First-principles data

Task: estimate the PBE+D3(BJ) result for 3R-molybdenum disulfide (space group R3m, rhombohedral) (ε$_{biax}$ = -1.5% in the (0001) plane).
Answer: strain normal to the (0001) plane 0.805 %

Task: estimate the MACE-MPA-0 (machine-learned potential) result for KMgBiH6 (space group P3m1).
Answer: lowest optical phonon at the zone centre (negative if imaginary) -313.2 cm⁻¹

Task: estimate the PBEsol result for HgMgSe$_{2}$ (space group R3m, rhombohedral).
Answer: energy relative to the P3m1 structure 3.88 meV/atom

Task: estimate the TPSS result for NaSH (space group R3m) (remark: doubtful: it includes the strain energy of another functional's geometry).
Answer: energy relative to the Pbcm structure -7.39 meV/atom

Q: What does LDA give for Ni$_{2}$AlSe$_{2}$ (space group I4/mmm, tetragonal) (remark: doubtful: it relaxed to a cell whose proportions differ from the given one's by over 8%)?
A: The calculated band gap is 0.0 eV.

Q: What does PBEsol give for VWCN (space group R3m) (-1% uniaxial strain along [0001])?
A: The volume is 10 Å³/atom.

Q: What does GW (G₀W₀@PBE) give for zinc blende ZnS?
A: The calculated smallest direct gap is 3.480 eV.
Experimentally, it has a band gap of 3.6 eV (β, 0 K).

Task: estimate the GW (G₀W₀@PBE) result for HfZrN2F2 (space group P-4m2) (+3% uniaxial strain along [110], other dimensions held).
Answer: calculated band gap 4.5 eV

Task: estimate the PET-OMat-S (machine-learned potential) result for Co$_{2}$Ni (space group Cm, monoclinic).
Answer: shear modulus (Hill average) 95.89 GPa, Young's modulus (Hill average) 243.1 GPa, Poisson's ratio (Hill average) 0.267, longitudinal speed of sound in a polycrystal 5.772 km/s, transverse speed of sound in a polycrystal 3.253 km/s and elastic Debye temperature 487.6 K

Task: estimate the rVV10 result for BaNi$_{2}$PAs (space group P4mm, tetragonal) (spins antiparallel between neighbouring (110) planes) (remark: doubtful: it includes the strain energy of another functional's geometry).
Answer: energy relative to the ferromagnetic start 9.09 meV per Ni atom

Task: estimate the r2SCAN result for InAlN$_{2}$ (space group Cm, monoclinic) (ε$_{biax}$ = +1.2% in the (100) plane).
Answer: lattice constant a 12.09 Å, lattice constant b 3.346 Å, lattice constant c 5.853 Å, density 5.410 g/cm³, mean distance to the nearest neighbour 1.967 Å and shortest distance from In to its first shell of neighbours 2.112 Å

Task: estimate the PBEsol result for Sr$_{2}$TiNbO$_{6}$ (space group P4/mmm, tetragonal) (under uniaxial strain of -2.4% in the [001] direction).
Answer: mean transverse strain 0.508 %